Simulation summary

indium gallium zinc oxide in R3m, Na-on-Zn substitution, ordered model, charge -1, no free-carrier scattering, 1e20 defects/cm³ by r2SCAN + T-matrix and Boltzmann transport (remark: this method missed its lab check on dopants that give free carriers; the defect's scattering is probably a little low; the change in the bonds probably reaches beyond the atoms calculated; the real, disordered material conducts heat much less well) → average defect scattering rate of 0.5 THz phonons from the force-constant difference alone 0.011 ns⁻¹, average defect scattering rate of 1 THz phonons from the force-constant difference alone 0.17 ns⁻¹, average defect scattering rate of 1.5 THz phonons from the force-constant difference alone 1.2 ns⁻¹, average defect scattering rate of 2 THz phonons from the force-constant difference alone 3.8 ns⁻¹, average defect scattering rate of 3 THz phonons from the force-constant difference alone 41 ns⁻¹, average defect scattering rate of 4 THz phonons from the force-constant difference alone 27 ns⁻¹